Q: What does DFT (PBEsol) give for B7NSb6 in R3?
A: The second-order elastic constant C13 is 42.96 GPa, the second-order elastic constant C33 is 285.6 GPa, the second-order elastic constant C44 is 84.38 GPa, the Poisson's ratio (Hill) is 0.188, the longitudinal sound velocity vl (polycrystalline) is 6.267 km/s and the polycrystalline transverse sound velocity is 3.885 km/s.

Task: estimate the DFT (PBEsol) result for Ir2RhZn in I-4m2.
Answer: second-order elastic constant C13 227.0 GPa, second-order elastic constant C33 423.1 GPa, second-order elastic constant C44 169.3 GPa, Drude ħω_p (rms average over x, y and z) 4.809 eV, ωp (basal plane) 5.200 eV and ωp ∥ c 3.912 eV